First-principles data

[DFT (PBEsol)] trigonal Pt₃Cd₂ (space group P3̄m1): DOS within ~0.2 eV of EF = 0.581 states/eV per atom, directionally averaged bare plasma frequency = 6.222 eV, ωp (basal plane) = 6.537 eV, ωp ∥ c = 5.537 eV, directionally averaged resistivity–mean free path product = 8.798 10⁻¹⁶ Ω m², ρλ figure of merit for basal-plane transport = 7.329 10⁻¹⁶ Ω m²
[DFT-LDA] monoclinic Ru₂O₅ (space group C2/m): DOS within ~0.2 eV of EF = 0.393 states/eV per atom
[r2SCAN meta-GGA] Cd4SSeTe2 (space group Pmm2): DOS within ~0.2 eV of EF = 0.224 states/eV per atom
[rSCAN] tetragonal Ba₂AgAu₄Sb₃ (space group P4̄m2): DOS within ~0.2 eV of EF = 0.277 states/eV per atom
[DFT (PBEsol)] GeTe3 (space group P4/mmm) (remark: doubtful: the k-mesh, or the interpolation on it, may be too coarse): DOS within ~0.2 eV of EF = 0.387 states/eV per atom, Fermi-surface average of vF = 11.56 10⁵ m/s
[HSE06 hybrid DFT] MgTa2Ti (space group P4/mmm): DOS within ~0.2 eV of EF = 0.748 states/eV per atom, Fermi-surface average of vF = 2.703 10⁵ m/s, elastic stiffness constant C11 = 188.4 GPa, elastic stiffness constant C12 = 90.27 GPa, elastic stiffness constant C13 = 88.55 GPa, elastic stiffness constant C33 = 203.4 GPa
[rVV10] ZrTiTe4 (space group P2/m), +3.6% shear strain between [010] and [100] (remark: doubtful): DOS within ~0.2 eV of EF = 0.384 states/eV per atom
[DFT (PBEsol)] Zr6InGa (space group Pm-3): DOS within ~0.2 eV of EF = 1.159 states/eV per atom, arithmetic mean of the Voigt and Reuss shear moduli = 53.57 GPa, E_VRH = 137.8 GPa, elastic stiffness constant C11 = 201.9 GPa, elastic stiffness constant C12 = 59.73 GPa, elastic stiffness constant C44 = 44.28 GPa